Simulation summary

| Compound | Theory | Remark | log10 of the doping limit in cm⁻³ |
|---|---|---|---|
| 10^19.5 cm⁻³ Ca-doped GaAs from growth at 550 °C and anion share 0.8 | VASP (PBEsol) | in holes, at the solubility limit | 16.40 |
| GeSi alloy (Si content: 45%, Al concentration: 10^16.6/cm³, growth: 600 °C in 10^−1 bar hydrogen, post-growth anneal: 300 °C) | VASP (PBEsol with hybrid band edges) | in holes, at the solubility limit | 19.19 |
| 10^19.63 cm⁻³ Na-doped SnO from growth at 700 °C and anion share 1 | Our DFT code (r2SCAN) | in holes, at the solubility limit | 20.15 |
| 10^16.9 cm⁻³ Zn-doped GaP from growth at 800 °C and anion share 0.5 | VASP (PBEsol with hybrid band edges) | in holes, at the solubility limit | 19.03 |
| GaAs grown in a hydrogen ambient (10^−1 bar, 550 °C, anion share 0.4) with Zn at a doping level of 10^18.3 cm⁻³ and given a post-growth anneal at 475 °C | VASP (PBEsol with hybrid band edges) | in holes, at the solubility limit | 19.11 |
| SnS, doped with 10^19.6 cm⁻³ Na, grown at 500 °C with anion share 1 and 10^−4 bar of hydrogen, annealed at 350 °C | VASP (PBEsol with hybrid band edges) | hydrogen from H2 or its compound with the anion, whichever gives it the lower chemical potential; in holes, at the solubility limit | 20.23 |
| BAs, doped with 10^18.78 cm⁻³ Be, grown at 900 °C with anion share 0.5 and 10^−1 bar of hydrogen, annealed at 700 °C | HSE (25% exact exchange, 33% in cubic BN) defect energies in mass action | in holes, at the solubility limit | 19.02 |
| aluminum-doped 4H-SiC with a doping concentration of 10^18.6 cm⁻³, grown at 2200 °C, an anion share of 1 and a hydrogen pressure of 10^−1 bar | VASP (PBEsol) | hydrogen from H2 or its compound with the anion, whichever gives it the lower chemical potential; in holes, at the solubility limit | 20.70 |
| Ge, doped with 10^20.22 cm⁻³ Ga, grown at 800 °C | HSE (25% exact exchange in Si, 33% in Ge) defect energies with mass action | in holes, at the solubility limit | 20.64 |
| ZnTe grown in a hydrogen ambient (10^0 bar, 1000 °C, anion share 0.5) with P at a doping level of 10^16.8 cm⁻³ and given a post-growth anneal at 400 °C | VASP (PBEsol with hybrid band edges) | in holes, at the solubility limit | 19.15 |
| 10^17.5 cm⁻³ Mg-doped GaSe from growth at 700 °C and anion share 1 | VASP (PBEsol with hybrid band edges) | in holes, at the solubility limit | 15.43 |
| 10^20.25 cm⁻³ Na-doped SnSe from growth at 495 °C and anion share 0.5 | VASP (PBEsol with hybrid band edges) | in holes, at the solubility limit | 19.79 |
| 4H-SiC, doped with 10^20.15 cm⁻³ Al, grown at 2100 °C with anion share 1 | VASP (PBEsol with hybrid band edges) | in holes, at the solubility limit | 17.86 |
| WS2, doped with 10^20.27 cm⁻³ Nb, grown at 900 °C with anion share 0.8 | VASP (PBEsol) | in holes, at the solubility limit | 20.81 |
| 10^20.55 cm⁻³ Nb-doped WSe₂ from growth at 900 °C and anion share 0.5 | HSE06 defect energies with mass action | in holes, at the solubility limit | 20.89 |
| AlGaN:Si (Al content 30%, Si concentration 10^19.45 cm⁻³, T_growth = 1150 °C, Δμ(N) = −1 eV) | HSE (32% exact exchange) defect energies with charge neutrality | the most electrons that any dose of the donor gives | 19.72 |
| GaAs–GaP alloy (42% GaP) doped with Zn to 10^19.3 cm⁻³, grown at 1000 °C, anion share 0.6 and a hydrogen partial pressure of 10^−1 bar, with a post-growth anneal at 475 °C | HSE (33% exact exchange) defect energies in mass action | in holes, at the solubility limit | 19.80 |
| gallium-doped silicon grown at 400 °C with a dopant concentration of 10^19.55 cm⁻³ | VASP (PBEsol with hybrid band edges) | in holes, at the solubility limit | 17.40 |
| Ge, doped with 10^19.63 cm⁻³ Al, grown at 900 °C | VASP (PBEsol with hybrid band edges) | in holes, at the solubility limit | 20.46 |
| 10^17.4 cm⁻³ Ag-doped CdTe from growth at 300 °C and anion share 0.8 | HSE (33% exact exchange) defect energies in mass action | in holes, at the solubility limit | 16.43 |
| diamond (C) doped with boron to 10^20.38 cm⁻³ at a growth temperature of 1700 °C | HSE (25% exact exchange, 33% in cubic BN) defect energies in mass action | in holes, at the solubility limit | 18.43 |
| WSe2 with 20% MoSe2, doped with 10^19.5 cm⁻³ Nb, grown at 1100 °C with anion share 0.75 and 10^−4 bar of hydrogen, annealed at 550 °C | VASP (PBEsol with hybrid band edges) | in holes, at the solubility limit | 20.83 |
| ZnSe, doped with 10^18 cm⁻³ Li, grown at 500 °C with anion share 1 | VASP (PBEsol with hybrid band edges) | in holes, at the solubility limit | 14.47 |
| 10^20 cm⁻³ Be-doped GaAs from growth at 900 °C and anion share 0.4 | VASP (PBEsol with hybrid band edges) | in holes, at the solubility limit | 19.99 |